Calculations on Na3TlNi4F12 [Amm2] with r²SCAN yield a net spin moment of 0.00 Bohr magnetons per atom.

With GGA-PBEsol, we obtain for 6H-silicon carbide (started as P63mc (form 2)) a ΔE relative to P63mc (form 1) of -0.26 meV atom⁻¹.

Calculations on Mn3Fe3SnGe [P-6m2] with DFT-LDA yield a net spin moment of 1.29 Bohr magnetons per atom.

Calculations on a sheet of Sb4S3Se3 (+1% biaxial strain in its plane) with HSE (remark: doubtful) yield a VBM depth below vacuum of 6.07 eV.